Calculated properties

We ran ωB97X-D3(BJ) on gas-phase ligand exchange between IrH(CO)4 and AlCl3 to form IrCl(CO)4 and AlHCl2 and found that its entropy of reaction at 298 K and 1 bar is 8.9 J/(mol K) and its zero-point vibrational energy contribution to the heat of reaction is -5.0 kJ mol⁻¹.
When TiO2 in the rutile structure with Sc on 2 of the Ti sites and 1 O site left vacant in 8 formula units (lowest arrangement found, (101) film clamped to the lattice of IrO2, space group P1, the ideal rutile cell's axes) is calculated with PBEsol on r2SCAN+rVV10 geometries (remark: not checked against measurements), the average a-axis dynamical effective charge of oxygen is -2.81 e, the mean Born charge of oxygen in the b direction is -2.69 e and the site-averaged BEC of O along c is -3.13 e.
When cobalt–ligand bond scission Co(CH3CH(CH3)NCHCHNC(CH3)CH3)* → Co* + CH3CH(CH3)NCHCHNC(CH3)CH3* on Al/Co-terminated CoAl(110) is calculated with r2SCAN+rVV10//rev-vdW-DF2 (remark: this method puts whole depositions too far uphill; the energy of spin polarization is rev-vdW-DF2's; the program warned about an electronic state; the slab's lower magnetic state isn't used), the reaction energy with each species adsorbed separately is -0.03 eV.
We ran DFT-LDA on Ga0.75Sc0.25N (wurtzite), Lu content 16.7% of cation sites (stress-free, one quasi-random Ga28Sc12Lu8N48 cell) (remark: the same calculation in HSE06 missed its lab check) and found that its calculated bandgap energy (counting any defect levels) is 2.44 eV.
When the reaction Mo(CO)3(cht·H)* + H2 → Mo(CO)2(cht·H)(H2)* + CO on amorphous SiO2 with 4.1 OH per nm², carrying the product of O-H* + Mo(cht)(CO)3 → O-Mo(CO)3(cht·H)* (1.45 nm² cell, gas at 10 Pa) is calculated with transition-state theory on r2SCAN+rVV10 (remark: not checked against measurements; from a constrained structure, not a true saddle; one patch of a glass that a learned potential made; the slab has a lower form; with estimated vibrations), the log10 of the site-normalized net reaction rate in s⁻¹ at 150 °C, with competing channels neglected is -12.2, the log10 of the site-normalized net reaction rate in s⁻¹ at 250 °C, with competing channels neglected is -9.4, the log10 of the site-normalized net reaction rate in s⁻¹ at 350 °C, with competing channels neglected is -7.6 and the log10 of the site-normalized net reaction rate in s⁻¹ at 450 °C, with competing channels neglected is -6.2.
We ran HSE06 on r2SCAN geometries (VASP) on Bi_P at the (111) CTB in BP (F-43m, no. 216) (a rotation twin, charge 0) (remark: not checked against measurements) and found that its segregation energy at the site closest to the fault plane (negative = bound) is -0.163 eV.
We ran r2SCAN+rVV10 on Sn-doped, O-deficient polar orthorhombic Pca2_1 ZrO2 with Sn on 6.25% of cation sites and uncompensated vacancies on 1.56% of O sites (stress-free, one quasi-random Zr30Sn2O63 cell, single domain, axis 1 the long one and 3 along the polarization as counted from fluorite) (remark: not checked against measurements) and found that its e33 piezoelectric coefficient is -1.67 C m⁻², its e31 piezoelectric coefficient is -2.07 C m⁻², its e32 piezoelectric coefficient is -2.14 C m⁻², its e15 piezoelectric coefficient is -0.34 C m⁻² and its e24 piezoelectric coefficient is 0.67 C m⁻².
We ran r2SCAN-D4/SMD//B3LYP-D4 with no outer waters on the aqueous equilibrium [Al(H3SiO4)(H2O)5]²⁺ + H3SiO4⁻ ⇌ [Al(H3SiO4)2(H2O)4]⁺ + H2O (ligand, in any protonation state: silicate) (remark: the same calculation in ωB97M-V/SMD missed its lab check; the method's mean absolute error on like measurements is 8.8 log units) and found that its decadic logarithm of the complexation constant at 25 °C is 17.2.
When a Ga atom (neighbours O at 1.87, 1.93, 1.97, 2.00 and 2.02 Å; nearest metal Ga at 2.80 Å; 5.02 Å from the defect) at an O vacancy (charge +1; the missing O was bonded to 4 Zn; nearest metals Zn at 1.7 Å, Zn at 1.7 Å, Zn at 2.2 Å, Zn at 3.2 Å and Zn at 3.3 Å) in amorphous Ga-Zn oxide (Ga:Zn = 1:2) is calculated with HSE06 on r2SCAN geometries (remark: a learned potential made the glass; the structure isn't a minimum in HSE06; this form is never the stable one in HSE06), the s-orbital spin population in the atom's PAW sphere is 0.002 electrons, the p-orbital spin population in the atom's PAW sphere is 0.002 electrons and the d contribution to the atomic spin moment inside the PAW sphere is 0.001 electrons.
When a Ga atom (bonded to 4 O; 2.62 Å from the defect) at interstitial H (charge +1; as a hydroxyl; nearest metals Zn at 2.3 Å, In at 2.6 Å, Ga at 2.6 Å, Zn at 2.7 Å and In at 3.0 Å) in amorphous InGaZnO4 quenched at 270 K/ps is calculated with LAK on r2SCAN geometries (remark: such values missed their lab check; a learned potential made the glass), the ⁷¹Ga quadrupolar coupling constant C_Q is 19.5 MHz.
When the O knock-on in MgO (magnesium oxide) (Fm-3m, no. 225) (bonded to 6 Mg, 184-atom cell at 0 K, kicked along [-0.73 -0.14 -1], 37° from pointing at a bonded neighbour, on a line that passes 0.6 Å from the O atom 2.9 Å ahead, one trajectory after a recoil of 27.1 eV) is calculated with HSE06 on r2SCAN geometries (remark: not checked against measurements), the excess potential energy ΔE_pot over the pristine lattice at the trajectory's highest-energy snapshot is 20.52 eV.
We ran DFT (PBEsol) on GaN (wurtzite), Gd content 16.7% of cation sites ((0001) film at -1% biaxial strain, one quasi-random Ga40Gd8N48 cell) (remark: the same calculation in r2SCAN+rVV10 missed its lab check) and found that its optical dielectric constant normal to the c-axis is 6.35 and its optical dielectric constant along the c-axis is 6.53.
We ran r2SCAN + harmonic transition-state theory on a Si dangling bond (backed by three Si) near the interface of HfO2 on Si(001) (0.6 Å into the Si from interface 1, the upper (001) face of Si against HfO2, total charge +1, reaction: Si-H + H in a bond of the channel → bare Si + H2) (remark: one path at one site in one model; only H's modes are counted; no tunnelling; the same calculation in HSE06 missed its lab check) and found that its forward kinetic isotope effect, k_H/k_D, at 125 °C is 3.4, its forward kinetic isotope effect, k_H/k_D, at 400 °C is 2.1, its deuterium kinetic isotope effect (k_H/k_D) for the backward reaction at 125 °C is 4.0 and its deuterium kinetic isotope effect (k_H/k_D) for the backward reaction at 400 °C is 2.7.
When Cl transfer from TiCpCl3* to Al(CH3)2* to form TiCpCl2* and Al(CH3)2Cl* on Al-terminated Al3Ti(110) is calculated with harmonic transition-state theory on r2SCAN+rVV10//rev-vdW-DF2 (remark: the same calculation in rev-vdW-DF2 missed its lab check on barriers; may include the slab's own magnetism; a lower minimum lies just before the saddle; further bonds break past the saddle), the lg(k_f/s⁻¹) at 200 °C, site-normalised, unit coverages is 11.4, the lg(k_f/s⁻¹) at 300 °C, site-normalised, unit coverages is 11.4 and the lg(k_f/s⁻¹) at 400 °C, site-normalised, unit coverages is 11.3.
We ran a collision-limit estimate on ωB97M-V//PBE0-D3(BJ) on the gas-phase reaction Sc(NH2)3 → Sc(NH2)2 + NH2 (remark: not checked against measurements) and found that its log10 k_∞ (s⁻¹), upper bound, 200 °C is -28.8, its log10 k_∞ (s⁻¹), upper bound, 300 °C is -20.6 and its log10 k_∞ (s⁻¹), upper bound, 400 °C is -14.8.
When C2H4_ad → CH2CH_ad + H_ad on Al-terminated γ-TiAl (110) is calculated with r2SCAN+rVV10//rev-vdW-DF2 (remark: not checked against measurements; the slab's lower magnetic state isn't used), the reaction energy with each species adsorbed separately is -0.72 eV.
When Mg_Ga in GaN (gallium nitride) (charge 0, spin 1/2, about C1 symmetry, nucleus: Ga with 4 N at 1.90 to 1.96 Å, 1.9 Å from the atom with the most spin, mean of 2 alike) is calculated with r2SCAN on HSE06 geometries (remark: may not be the lowest state of this charge; the cell is far too small for this state; the isotropic part lacks core polarization; in a test radical the isotropic part was over 25% off the all-electron value), the isotropic hyperfine parameter a(⁶⁹Ga) is -25.5 MHz and the axial hyperfine coupling constant b of ⁶⁹Ga (with A∥ = a + 2b) is -0.74 MHz.
We ran scalar-relativistic r2SCAN on a two-atom system of uncharged Li and Sr in free space (lowest electronic state found, classical scattering by the repulsive part of the potential, Sr striking Li at rest, by laboratory energy) (remark: not checked against measurements) and found that its S_n(E = 1363 eV) is 398 eV Å², its S_n(E = 4088 eV) is 575 eV Å², its S_n(E = 13625 eV) is 779 eV Å² and its S_n(E = 40876 eV) is 844 eV Å².
When the band of the N-C stretch of CH3 bonded to N (the 3rd highest in wavenumber of 3 such; 2 modes per cell) at the reacting site after the step N-H* + Hf(NEtMe)4 → N-Hf(NEtMe)3* + HNEtMe on (NH2 + H)/AlN(10-10) at full coverage (one NH2 atop each surface Al, one H atop each surface N) (0.9 nm² cell) is calculated with r2SCAN+rVV10 (remark: noisy force constants; the product may have lower forms), the lowest harmonic normal-mode frequency within the band is 986 cm^-1 and the maximum harmonic wavenumber among the band's modes is 1002 cm^-1.
When the gas-phase reaction LaCp3(C2H4) → LaCp3 + C2H4 is calculated with PBE0-D3(BJ), the r_min(La–C), leaving ligand, reactant is 3.212 Å, the longest lanthanum-carbon distance to the departing ligand in the reactant is 3.242 Å, the overall Wiberg-Mayer bond order between the leaving ligand and the rest of the complex is 0.19, the Σq_Bader over the atoms of the leaving ligand, reactant state is 0.01 e and the ΔE_elec for dissociation into unrelaxed fragments is 47 kJ mol⁻¹.
We ran ωB97M-V on a saddle from the learned potential OrbMol-v2 on gas-phase ligand exchange between Rh(CH2CHCH2)(CO)2 and Zn(C2H5)2 to form Rh(C2H5)(CO)2 and Zn(CH2CHCH2)(C2H5) (remark: not checked against measurements; DFT didn't confirm this saddle) and found that its saddle-point electronic energy on the singlet PES relative to the reactant asymptote is 12.6 kJ mol⁻¹.
We ran RPBE//rev-vdW-DF2 on CH2CC(a) → CHCC(a) + H(a) on the Si-terminated (10-12) face of NbSi2 (remark: not checked against measurements; the surface itself rearranges) and found that its reaction energy with each species adsorbed separately is -0.13 eV.
When the gas-phase insertion SiCl(CH3)3 + SiH2 → CH3SiH2SiCl(CH3)CH3 is calculated with ωB97X-D3(BJ), the entropy of reaction at 298 K and 1 bar is -138.6 J/(mol K) and the zero-point vibrational energy contribution to the heat of reaction is 15.8 kJ mol⁻¹.
When gaseous IrCp(PH3)⁺ (doublet, cation of: (cyclopentadienyl)(phosphine)iridium) is calculated with ωB97X-D3(BJ), the Hirshfeld charge q(Ir) is 0.24 e, the Cp ligand charge (Hirshfeld) is 0.40 e, the Hirshfeld fragment charge q(phosphine) is 0.36 e, the Hirshfeld spin on Ir is 0.67, the Hirshfeld spin population of the cyclopentadienyl (Cp) group is 0.26 and the Hirshfeld fragment spin of the phosphane ligand is 0.08.
When molecular O2 at an interstitial site in a-In2O3 (at a site beside a void where it rests at charge 0 as a triplet O2 molecule, with O bonded to In at 2.50 Å, and O bonded to no metal) is calculated with HISS (remark: a learned potential made the glass; not checked against measurements, and a related check on crystals missed; one site in one model; includes a lasting rearrangement of the glass), the effective two-electron correlation energy (U_eff) is 0.84 eV.
When CH3CHCH2(ads) → CH3CHCH(ads) + H(ads) on the Mo(321) surface is calculated with harmonic transition-state theory on r2SCAN+rVV10//rev-vdW-DF2 (remark: the same calculation in rev-vdW-DF2 missed its lab check on barriers), the base-10 logarithm of the forward reaction rate constant in s⁻¹ at 200 °C is 6.6, the base-10 logarithm of the forward reaction rate constant in s⁻¹ at 300 °C is 7.8, the base-10 logarithm of the forward reaction rate constant in s⁻¹ at 400 °C is 8.6, the log10 k_b (s⁻¹ per site, unit coverages) at 300 °C is 1.9 and the log10 of the fraction of gas-phase collisions with the surface that lead to reaction at 300 °C is 0.0.
We ran scalar-relativistic CCSD(T) on a two-atom system of uncharged Be and Sr in free space (lowest electronic state found, spin-unrestricted) (remark: less sure, as one determinant describes the pair poorly; unlike r2SCAN's) and found that its number of spin-up minus spin-down electrons with the atoms 2.6 Å apart is 0.00.
We ran PBE0-D3(BJ)/SMD//B3LYP-D4 with no outer waters on the aqueous conversion of [FeF4(H2O)2]⁻ (octahedral, sextet) to [FeF4]⁻ (tetrahedral, sextet) (balanced by liquid water) (remark: not checked against measurements) and found that its standard free energy change ΔG° at 25 °C is -13.7 kJ mol⁻¹.
We ran LC-ωPBE-D3(BJ)/SMD//B3LYP-D4 on Si–Si scission by aqueous NH4⁺/HF2⁻ in Si(OH)3-SiH3 (Si cluster model) (3 further explicit waters, etchant at 1 mol/L, its parts already together, associative path) (remark: this method missed its lab check) and found that its relative Gibbs energy of IM3 at 25 °C (bond broken, new group bound to the center, separated reactants = 0) is 68.3 kJ mol⁻¹, its Gibbs free energy change at 25 °C from the separated reactants to transition state 4 (in which 2 H transfers occur) is 83.3 kJ mol⁻¹ and its Gibbs free energy of the product complex relative to the separated reactants at 25 °C is -93.6 kJ mol⁻¹.
We ran ωB97M-V/SMD//B3LYP-D4 on the reaction H2O + Zr(OH)3(OZrF(OH)2) → ZrF(OH)3 + Zr(OH)4 in aqueous solution (undissociated molecules at 1 mol/L in pure water, no explicit solvent) (remark: checked against only a few measurements) and found that its G(products) − G(reactants) at 25 °C is 5.2 kJ mol⁻¹ and its electronic reaction energy ΔE is 40.0 kJ mol⁻¹.
We ran HSE06 + Boltzmann transport with a constant mean free path on the Ca-Au compound Ca3Au (Pnma, no. 62) (r2SCAN structure, axes c < a < b) (remark: not checked against measurements) and found that its transverse Lorentz-force magnetoresistance Δρ/ρ (mean over three axes, B × MFP = 100 T nm) is 6.0 %, its transverse Lorentz-force magnetoresistance Δρ/ρ (mean over three axes, B × MFP = 1000 T nm) is 120 %, its longitudinal orbital MR (three-axis average, field × mean free path = 100 T nm) is 3.4 % and its longitudinal orbital MR (three-axis average, field × mean free path = 1000 T nm) is 40 %.
We ran RPBE ΔSCF on r2SCAN+rVV10 geometries on a Cl atom (bonded to Al and 2 Ru of the surface; one of 2 alike) of reacted WCl5 (split into Cl3W (on Al and Ru) and 2 × Cl (on Al and Ru)) on bare RuAl(110) (coverage 1.00 per nm²) (remark: its lab check passed, but had no case like this; other products may be lower) and found that its Cl 2p3/2 binding energy (referenced to the Fermi level, calibrated to one measured line) is 198.93 eV.